First-principles data

barium lithium orthosilicate (I-42m, tetragonal), under biaxial strain of +1% in the (100) plane | evGW@r²SCAN | calculated energy gap: 7.76 eV
ordered Hg0.4Mg0.6Te (R3m, rhombohedral) | vdW-DF3-opt1 | calculated energy gap: 0.37 eV
ordered Sr0.25Ca0.75Cu (P3m1, trigonal), +1% [1-100] uniaxial strain | HSE06 | calculated energy gap: 0.00 eV
MnPb3Ru4 (I4/mmm, tetragonal), under biaxial strain of +1.6% in the (001) plane | HISS | calculated energy gap: 0.00 eV
HgS3Sn2 (I4/mmm, tetragonal) | r²SCAN+rVV10 | calculated energy gap: 0.00 eV
MoTe6W2 (C2/m, monoclinic) | r²SCAN+rVV10 | calculated energy gap: 0.00 eV
ordered In0.6Ga0.4Sb (C2/m, monoclinic) | TM | calculated energy gap: 0.00 eV
Al2PAs (P-4m2) | LDA | calculated energy gap: 1.14 eV